DFT (PBEsol) predicts that the (1 0 0) face of TiV$_2$Mn (Immm, no. 71) (d$_{slab}$ = 8.8 Å) has a density of states within about 0.2 eV of the Fermi level of 1.064 states/eV per atom, a spin polarisation near the Fermi level of 20.32 % and a largest spin moment on one atom of 2.850 μB.

vdW-DF gives a (110) slab of Ti$_4$IrCu (thickness ~8 Å, Au replacing the outermost Cu atoms) a density of states within about 0.2 eV of the Fermi level of 1.072 states/eV per atom, a spin polarisation near the Fermi level of 18.48 % and a largest spin moment on one atom of 0.724 μB.

DFT (PBEsol) gives a (101) slab of Zr$_6$C$_2$N (~10 Å thick ({301} of the parent tetragonal lattice), outermost C replaced by Si) a density of states within about 0.2 eV of the Fermi level of 0.927 states/eV per atom.

TM gives the (11-20) surface of PtAuAg2 (R-3m) (5.6 Å film) (remark: doubtful) a density of states within about 0.2 eV of the Fermi level of 0.546 states/eV per atom.

hybrid DFT (HSE06) predicts that the (110) surface of TiWCr2N2 (P4mm) (6.2 Å film) has a density of states within about 0.2 eV of the Fermi level of 0.392 states/eV per atom.

vdW-DF3-opt1 gives ordered Ca$_3$Ga$_{0.5}$Al$_{0.5}$ (I4/mmm, no. 139) a density of states within about 0.2 eV of the Fermi level of 0.818 states/eV per atom.

DFT (r2SCAN) predicts that the (1 0 0) face of lithium ozonide (LiO$_3$) (Imm2, no. 44) (d$_{slab}$ = 4.1 Å) has a density of states within about 0.2 eV of the Fermi level of 0.682 states/eV per atom.

DFT (PBEsol) gives the (1 1 0) face of Co$_2$PdAl$_3$ (P4/mmm, no. 123) (d$_{slab}$ = 5.9 Å) a density of states within about 0.2 eV of the Fermi level of 0.675 states/eV per atom, a spin polarisation near the Fermi level of -22.93 % and a largest spin moment on one atom of 0.620 μB.

TM gives a (010) slab of HfAuN (about 10 Å thick, orientation given in the ordered crystal's axes, with silver in place of the outermost gold) (remark: doubtful) a density of states within about 0.2 eV of the Fermi level of 0.330 states/eV per atom.

DFT (r2SCAN) predicts that the (11$\bar{2}$0) face of Nb$_2$W$_3$Mo$_4$ (P$\bar{3}$m1, no. 164) (d$_{slab}$ = 8.9 Å) has a density of states within about 0.2 eV of the Fermi level of 0.661 states/eV per atom.

vdW-DF-cx gives the (11$\bar{2}$0) face of ordered YAs$_{0.5}$Sb$_{0.5}$ (P6$_3$/mmc, no. 194) (d$_{slab}$ = 10.4 Å) a density of states within about 0.2 eV of the Fermi level of 0.318 states/eV per atom.

optB88-vdW predicts that the (1 1 0) face of HfTi$_2$C$_2$N (I4mm, no. 107) (d$_{slab}$ = 8.8 Å) has a density of states within about 0.2 eV of the Fermi level of 0.242 states/eV per atom.

DFT-LDA gives SrMg2Rh2 (P4/mbm) a density of states within about 0.2 eV of the Fermi level of 0.356 states/eV per atom.

r2SCAN+rVV10 gives the (100) surface of Nb2MnSi2 (P4/mbm) (12.6 Å film) (remark: not the ground state) a density of states within about 0.2 eV of the Fermi level of 0.536 states/eV per atom, a spin polarisation near the Fermi level of 11.70 % and a largest spin moment on one atom of 3.874 μB.

DFT (PBEsol) predicts that a (100) film of Ni2AgSn (about 9 Å thick ({0001} on the underlying hexagonal axes)) has a density of states within about 0.2 eV of the Fermi level of 0.732 states/eV per atom.

hybrid DFT (HSE06) predicts that the (1 0 0) face of BaFeRhP$_2$ (I$\bar{4}$m2, no. 119) (d$_{slab}$ = 7.7 Å) has a density of states within about 0.2 eV of the Fermi level of 0.349 states/eV per atom, a spin polarisation near the Fermi level of 49.43 % and a largest spin moment on one atom of 2.711 μB.

vdW-DF-cx gives V$_6$Mo (R$\bar{3}$, no. 148) a density of states within about 0.2 eV of the Fermi level of 1.481 states/eV per atom.

SOGGA predicts that the (100) surface of MgLaPd2Zn (I-4m2) (4.0 Å film) (remark: doubtful) has a density of states within about 0.2 eV of the Fermi level of 0.527 states/eV per atom.

TM gives the (11$\bar{2}$0) face of LaNiSi$_2$ (R$\bar{3}$m, no. 166) (d$_{slab}$ = 7.8 Å) a density of states within about 0.2 eV of the Fermi level of 0.415 states/eV per atom.

AM05 predicts that Co3Pd (Pm-3m) has a density of states within about 0.2 eV of the Fermi level of 1.174 states/eV per atom, a mean Fermi velocity of 2.851 10⁵ m/s, a spin polarisation near the Fermi level of -75.87 % and a largest spin moment on one atom of 1.751 μB.

DFT (r2SCAN) predicts that the (0 1 0) face of Ca$_2$AlSi (Amm2, no. 38) (d$_{slab}$ = 15.5 Å) has a density of states within about 0.2 eV of the Fermi level of 0.401 states/eV per atom.

hybrid DFT (HSE06) gives the (0 1 0) face of RuCo$_2$Ni$_2$Al$_5$ (Amm2, no. 38) (d$_{slab}$ = 8.0 Å) a density of states within about 0.2 eV of the Fermi level of 0.250 states/eV per atom, a spin polarisation near the Fermi level of -4.15 % and a largest spin moment on one atom of 1.675 μB.

DFT-LDA predicts that the (0 0 1) face of Ni$_3$Si$_4$ (C2/m, no. 12) (d$_{slab}$ = 9.0 Å) has a density of states within about 0.2 eV of the Fermi level of 0.288 states/eV per atom.

PBEsol+SOC gives the (1 1 0) face of Zr$_2$MnCu (P4/mmm, no. 123) (d$_{slab}$ = 4.5 Å) a density of states within about 0.2 eV of the Fermi level of 1.218 states/eV per atom, a largest spin moment on one atom of 2.258 μB and a largest orbital moment on one atom, in size of 0.011 μB.